DFT results

Q: What does DFT (r2SCAN) give for hexagonal Ti₂AlC (P6₃/mmc) (MAX-phase structure, in shear on (0001) along [1-100], other stresses relaxed)?
A: The length of the most stretched Ti–Al bond at 0% shear strain is 2.885 Å, the length of the most stretched Ti–Al bond at 1.4% shear strain is 2.912 Å, the length of the most stretched Ti–Al bond at 3.5% shear strain is 2.960 Å, the length of the most stretched Ti–Al bond at 7% shear strain is 3.063 Å, the length of the most stretched Ti–Al bond at 8.8% shear strain is 3.130 Å and the length of the most stretched Ti–Al bond at 10.5% shear strain is 3.209 Å.